DFT results

aqueous cleavage of the Si-N bond of Si(OSi(OH)3)(OH)2-NHSiH3 (a cluster model of nitride with silica on it) by H2PO4⁻, 3 further explicit waters, etchant at 1 mol/L, associative path by LC-ωPBE-D3(BJ)/SMD//B3LYP-D4 (remark: this method missed its lab check; ωB97M-V's Si-N barriers are far below those from measured etch rates) → Gibbs free energy barrier at 25 °C (largest rise from the reactants or any preceding minimum) 44.8 kJ mol⁻¹, log10(k_Eyring/s⁻¹) per bond at 25 °C with 1 mol/L etchant 4.9
SiO2 (#92), α-cristobalite structure, in tension along [110], other stresses relaxed by DFT-r2SCAN (remark: the structure may change to another form before the highest stress; past the first instability in r2SCAN) → strain energy at 22.5% tensile strain 164.5 meV per atom, strain energy at 25% tensile strain 212.8 meV per atom, strain energy at 27.5% tensile strain 268.9 meV per atom, strain energy at 30% tensile strain 332.8 meV per atom, strain energy at 32.5% tensile strain 404.7 meV per atom, strain energy at 35% tensile strain 484.5 meV per atom
monoclinic HfO2, F–Ca defect pair (F_{O}–Ca_{Hf}), charge 0, spin 1/2, on the O site with 3 Hf at a mean 2.08 Å, about C1 symmetry, nucleus: F with 2 Hf at 2.09 to 2.22 Å and 1 Ca at 2.23 Å, part of the defect, 2.94 Å from the atom with the most spin by PBEsol on HSE06 geometries (remark: this charge is never the stable one) → site spin magnetisation (Voronoi-cell integration) 0.001 electrons
amorphous In-Zn oxide (In:Zn = 1:3), Zn atom (bonded to 3 O; to 4 O without the defect; 1.89 Å from the defect) at an O vacancy holding one H (charge -1; as H on metal; the missing O was bonded to 1 In and 3 Zn; nearest metals In at 1.5 Å, Zn at 1.8 Å, Zn at 1.9 Å, Zn at 2.2 Å and In at 3.3 Å) by HSE06 on r²SCAN geometries (remark: such values missed their lab check; a learned potential made the glass; it may ionize in a larger cell; metals trap two of the electrons, and in HSE06 such forms are almost never as stable as charge +1) → ⁶⁷Zn C_Q 17.7 MHz